hcp magnesium in #194 was studied in r²SCAN, where its 300 K lattice-scattering resistivity in the basal plane equals 4.306 μΩ·cm, its c-axis ρ_e-ph at 300 K equals 3.809 μΩ·cm, its e-ph coupling constant equals 0.228 and its electron MFP at 300 K equals 26.75 nm. Measurements on it find a resistivity of 4.48 μΩ cm (hcp, in the basal plane, 298 K), a resistivity of 3.8 μΩ cm (single crystal, along c, 293 K) and an electron–phonon coupling constant of 0.35 (recommended thermodynamic lambda).
Within r²SCAN, ordered Hf1.5Ti0.5Pd in #99 is found to have a 300 K lattice-scattering resistivity in the basal plane of 18.69 μΩ·cm, a c-axis ρ_e-ph at 300 K of 30.87 μΩ·cm, an e-ph coupling constant of 0.389 and an electron MFP at 300 K of 7.163 nm.
Within r²SCAN, Ti4InAl in P-6m2 (remark: doubtful) is found to have a 300 K lattice-scattering resistivity in the basal plane of 162.5 μΩ·cm, a c-axis ρ_e-ph at 300 K of 95.97 μΩ·cm, an e-ph coupling constant of 0.834 and an electron MFP at 300 K of 1.491 nm.
Within GGA-PBEsol, Pt3In2Cu in P-3m1 (on the lattice of Pt3Ag2Cu) is found to have a 300 K lattice-scattering resistivity in the basal plane of 9.757 μΩ·cm, a c-axis ρ_e-ph at 300 K of 7.777 μΩ·cm, an e-ph coupling constant of 0.336 and an electron MFP at 300 K of 11.37 nm.